[PBEsol] Mg6S5Se (space group P3m1), Sb substituting for Se, 1 in 4: ΔE_sub = 3.36 eV
[PBEsol] AuCuSn2 (space group R3), Zn substituting for Au (site 1 of 3), 1 in 6: ΔE_sub = 0.44 eV
[r²SCAN] TiIr2NbO8 (space group Cmmm), N substituting for O (next to 2 Ir and 1 Ti), 1 in 16: ΔE_sub = 2.67 eV
[PET-OMat-S (machine-learned potential)] ordered Sn0.25Si0.75 (space group R3m, #160), Ga at the Sn position (GaSn), 1 in 7: ΔE_sub = -0.29 eV